We ran DD-PBE0 on HSE06 geometries on a nearest-neighbor Sn_Si–Ga_Si pair in c-Si (charge 0, spin 1/2, about C3v symmetry, nucleus: Si with 3 Si at 2.34 to 2.35 Å and 1 Sn at 2.53 Å, 2.53 Å from the atom with the most spin, mean of 3 alike) (remark: probably depends on the cell's size) and found that its Voronoi atomic spin population ρ is 0.024 electrons.